crystal  space group  system  expt.  functional  remark  result
ordered Hf0.75Zr0.25O2  P-42m  -  -  LDA  doubtful  hole mass (harmonic mean over directions) 1.229 m_e
SnSi4C5  R3m  +1.5% biaxial strain in the (10-10) plane, other dimensions held  -  PBEsol  -  hole mass (harmonic mean over directions) 0.586 m_e; energy relative to the unstrained cell 7.893 meV/atom; mean in-plane stress, positive in tension 7.266 GPa
MnPSe3  R-3  +1.5% shear, axes [11-20] and [1-100]  -  LDA  doubtful  hole mass (harmonic mean over directions) 1.202 m_e
ordered In0.5Ga0.5Te  -  freestanding sheet  -  PBE  doubtful  hole mass (harmonic mean over directions) 0.241 m_e
ordered Ga2Se1.5Te1.5  -  freestanding sheet, constrained to the Sb4Se3Te3 lattice  -  PBE  doubtful: the gap is so narrow that the bands may be inverted  hole mass (harmonic mean over directions) 0.436 m_e
MgZnO2  Cm  -2.4% uniaxial strain along [010]  -  TPSS  doubtful  hole mass (harmonic mean over directions) 0.872 m_e
K4SnO4  P-1  -0.5% biaxial strain in the (001) plane  -  PBEsol  doubtful  hole mass (harmonic mean over directions) 4.118 m_e
SrZnSi2O6  C2/c  -  -  PBEsol  doubtful  hole mass (harmonic mean over directions) 2.518 m_e
YScGaN3  Imm2  -  -  PBEsol  -  hole mass (harmonic mean over directions) 0.435 m_e
AgBr  F-43m  ε_biax = +1% in the (001) plane  unstrained AgBr (Fm-3m): hole mass = 0.79 m_e (single crystal, polaron mass; one of two values from band anisotropy, cyclotron resonance)  PBEsol+D3(BJ)  -  hole mass (harmonic mean over directions) 0.437 m_e; energy relative to the unstrained cell 0.020 meV/atom; mean in-plane stress, positive in tension 0.033 GPa
lonsdaleite (C)  P63/mmc  at 8 GPa  C (diamond, Fd-3m) at ambient pressure: hole mass = 0.75 m_e (Hall effective mass)  LDA (VWN)  -  hole mass (harmonic mean over directions) 0.461 m_e
NiH2O2  -  freestanding sheet  -  MS2  -  hole mass (harmonic mean over directions) 1.132 m_e; largest spin moment on one atom 1.711 μB
YSc2N3  P2_1/m  -  -  SCAN  -  hole mass (harmonic mean over directions) 0.362 m_e
Al5InWO12  P1  +0.5% biaxial strain in the (001) plane  -  PBEsol  -  hole mass (harmonic mean over directions) 3.097 m_e
cubic BaTiO3  Pm-3m  -  -  PBEsol  doubtful  hole mass (harmonic mean over directions) 1.125 m_e
double perovskite Sr2MgWO6  I4/m  -  -  r2SCAN  doubtful  hole mass (harmonic mean over directions) 1.868 m_e
Ga4Cl7  R-3m  at 2 GPa  -  PBEsol  -  hole mass (harmonic mean over directions) 1.992 m_e
Na3Ag3O2I2  P-4m2  -  -  PBEsol  doubtful  hole mass (harmonic mean over directions) 1.239 m_e
LaYAl2O6  I-42m  -  -  PBEsol  -  hole mass (harmonic mean over directions) 1.075 m_e
CsAgCl2  Cmcm  -  -  PBEsol  -  hole mass (harmonic mean over directions) 1.270 m_e
ScAlO3  I4/mcm  -  -  SCAN  doubtful  hole mass (harmonic mean over directions) 1.109 m_e
SrCaHf2O6  I-42m  constrained to the SrCaTi2O6 lattice  -  PBE  doubtful  hole mass (harmonic mean over directions) 0.839 m_e
ordered Hf0.25Zr0.75S2  C2/c  -  -  PBE+rVV10L  -  hole mass (harmonic mean over directions) 0.326 m_e
W2Mo2Se3Te5  P3m1  -0.8% biaxial strain in the (0001) plane  -  rev-vdW-DF2  -  hole mass (harmonic mean over directions) 0.742 m_e; energy relative to the unstrained cell 1.759 meV/atom; mean in-plane stress, positive in tension -1.445 GPa
InScZnO4  R3m  -  -  LDA  doubtful  hole mass (harmonic mean over directions) 1.841 m_e
MgZnF4  Cmmm  -  -  LDA  doubtful  hole mass (harmonic mean over directions) 2.046 m_e
CuI  P3m1  ε_biax = +1% in the (0001) plane  unstrained CuI (γ, F-43m): hole mass = 1.4 m_e  PBE+D3  -  hole mass (harmonic mean over directions) 0.708 m_e
ScTaO4  Cmmm  -  -  r2SCAN  -  hole mass (harmonic mean over directions) 2.082 m_e
ordered W0.5Mo0.5S2  P-3m1  -  -  rev-vdW-DF2  doubtful  hole mass (harmonic mean over directions) 0.783 m_e
CsRbClI  P4mm  ε_biax = -1.2% in the (001) plane  -  LDA  doubtful  hole mass (harmonic mean over directions) 1.130 m_e
ZrPtGe  F-43m  -  -  PBE  -  hole mass (harmonic mean over directions) 0.374 m_e; shear modulus (Hill average) 59.84 GPa; Young's modulus (Hill average) 157.8 GPa; elastic constant C11 203.5 GPa; elastic constant C12 115.4 GPa
BN  P-6m2  ε_biax = +2% in the (0001) plane  -  GFN1-xTB (tight binding)  doubtful  hole mass (harmonic mean over directions) 1.941 m_e